compound; space group; system; theory; remark; result
hafnium zirconate; Pc; Rh on the Hf site (Rh_Hf), net spin 2 μB at charge +1 and 1 μB at charge 0; HSE06; such values missed their lab check; emission width at 0 K (electron capture at charge +1) 0.49 eV
4H-carborundum; -; Al-H pair (Al_Si–H_i), on the quasi-cubic site of Si, net spin 1 μB at charge -1 and 0 μB at charge -2; r²SCAN; "one charge is never the lowest (negative U); the pair isn't bound at some charges; such values missed their lab check"; emission width at 0 K (hole capture at charge -2) 0.44 eV
α-aluminium oxide; R-3c; Tc on the Al site (Tc_Al), net spin 1 μB at charge +3 and 2 μB at charge +2; HISS; such values missed their lab check; emission width at 0 K (electron capture at charge +3) 0.74 eV
monoclinic HfO2; P21/c; interstitial W, net spin 1 μB at charge +1 and 0 μB at charge 0; DD-r2SCAN; "the spin is unsure; such values missed their lab check"; emission width at 0 K (electron capture at charge +1) 0.44 eV
quartz (silicon(IV) oxide); P3221; C-F pair (C_O–F_O), net spin 0 μB at charge +3 and 1 μB at charge +2; r²SCAN; "one charge is never the lowest (negative U); the pair isn't bound at some charges; an unsure charge correction; such values missed their lab check"; emission width at 0 K (electron capture at charge +3) 0.75 eV